According to r²SCAN ΔSCF on r²SCAN+rVV10 geometries, a surface Hf atom (bonded to 6 O, and to N of the adsorbate; 1.8 Å below the adsorbate-free surface's top heavy atom; one of 2 alike) beside the adsorbed product of the step O-Hf(C5H5)(NMe2)2* + O → O-Hf(C5H5)(NMe2)(NMeCH2)* + OH (earlier: HfCp(NMe2)3 binds at O-H and loses NMe2 as HNMe2) on hydroxylated monoclinic HfO2(-111), with 2.3 terminal OH and 2.3 bridging OH per nm² (coverage 0.76 per nm²) (remark: its lab check passed, but had no case like this; the product may have lower forms; less sure for a transition metal in a compound) has an E$_{B}$(Hf 4f7/2) − E$_{B}$(substrate Hf 4f7/2) of -0.06 eV, an initial-state contribution to the Hf 4f7/2 core-level shift relative to the substrate peak of 0.01 eV and a final-state relaxation term in BE(Hf 4f7/2) − BE(substrate Hf 4f7/2) of -0.07 eV.